Computed values

At the DFT (r2SCAN) level, an O atom (bonded to 2 Ga and 2 Zn; 3.10 Å from the defect) at an O vacancy holding two H (charge +2; as one H on metal and a hydroxyl; the missing O was bonded to 1 In, 1 Ga and 1 Zn; nearest metals In at 2.0 Å, Ga at 2.0 Å, Zn at 2.5 Å, Zn at 2.9 Å and Ga at 2.9 Å) in a-InGaZnO₄ (cooling rate 3 K/ps) (remark: such values missed their lab check; a learned potential made the glass) shows a ¹⁷O C_Q of 3.14 MHz and a η_Q of 0.36.